First-principles data

* cubic PtRuZrSc [F$\bar{4}$3m, No. 216], +2% (001) biaxial strain, out-of-plane dimension fixed: PET-OMat-S (machine-learned potential) (remark: without LO-TO splitting) highest-frequency Γ mode without LO–TO splitting 227 cm^-1
* orthorhombic CoTeI [Pmmn, No. 59], at 3 GPa: LDA mean atomic volume 23.1 Å³ per atom
* tetragonal V$_{2}$WTaGe$_{2}$ [P4mm, No. 99]: SCAN mean atomic volume 14.6 Å³ per atom
* HfRhPtSi [I-4m2]: PBEsol+DMFT highest long-lived on-site d-electron moment in the paramagnetic (PM) phase 0.080 μ_B, largest instantaneous d-shell moment m$_{inst}$ 1.192 μ_B, quasiparticle mass enhancement factor m*/m$_{b}$ 1.046